1. Ru(DMPD)(EtCp)/H2O thermal ALD process for Ru on Ru(10-11), doses: 10 Pa for 2 s then 100 Pa for 10 s, with 5 s purges, dmpd: 2,4-dimethylpentadienyl: a mean-field microkinetic model on rev-vdW-DF2 (worse than guessing on published processes) (remark: this model missed its lab check; the model has no sink for the precursor's carbon, so any that stays limits growth; no growth of Ru, with solid C favoured; that may be false, as this functional puts deposition too far uphill) net Ru growth per cycle (100 °C) 0.00 atoms/nm², net Ru growth per cycle (200 °C) 0.00 atoms/nm²